First-principles data

1. trigonal TiP2O6F2 [P-3]: LDA V/N 12 Å³/atom
2. cubic TaPbO3 [Pm-3m]: r2SCAN calculated Eg 0.0 eV
3. monoclinic Mg2SiGe2 [Cm]: PBEsol mean distance d_avg of the 4 nearest atoms from the Mg site 2.794 angstrom
4. monoclinic Al2NiCo [Cm]: TPSS density of states within about 0.2 eV of the Fermi energy 0.535 states/eV per atom, average band velocity magnitude at EF 3.341 10⁵ m/s